{"compound": "glassy SiO2", "system": "one Ne atom", "method": "PBE0-D3(BJ) on r²SCAN+rVV10 geometries", "remark": "not checked against measurements; a learned potential made the glass", "insertion energy at the most favorable site (from the gas phase, negative when bound, median across 5 cells) [eV]": -0.08}